Simulation summary

According to PET-OMAD-S+D3(BJ) (machine-learned potential), AuS₂Cl (C222₁, No. 20) (+0.5% uniaxial strain parallel to [100]) (remark: doubtful: it relaxed to a cell whose proportions differ from the given one's by over 8%) has an energy difference ΔE with respect to the unstrained lattice of 0.192 meV/atom and an applied uniaxial stress (σ > 0 for tension) of 0.554 GPa.